Computed values

RPBE ΔSCF on r2SCAN+rVV10 geometries run on Si-terminated bare CoSi2(111) surface (outermost trilayer Si-Co-Si), surface Co atom (bonded to 7 Si, and to Ti of the adsorbate; 0.4 Å below the adsorbate-free surface's top heavy atom) beside intact adsorbed TiCl4, coverage 0.91 per nm² (remark: its lab check passed, but had no case like this; its calibration, in a metal, may not carry over; at best metastable, as a reacted form is lower) finished: Co 2p3/2 XPS peak position on a Fermi-referenced binding-energy scale calibrated with one measured line = 778.79 eV